DFT results

MoOI4 surface species on a Mo5Si3(110) slab with silicon termination; rev-vdW-DF2 (remark: some starts fell apart, so it may be short-lived); Mo–O bond length in the adsorbate: 2.06 Å
MoOBr3 bound to the silicon-terminated (10-11) face of hexagonal-phase MoSi2; rev-vdW-DF2 (remark: the surface itself rearranges; some starts fell apart, so it may be short-lived); Mo–O bond length in the adsorbate: 2.02 Å
MoO(C2H4)Cl3 adsorbed on the Mo (110) facet; rev-vdW-DF2 (remark: some starts fell apart, so it may be short-lived); Mo–O bond length in the adsorbate: 2.17 Å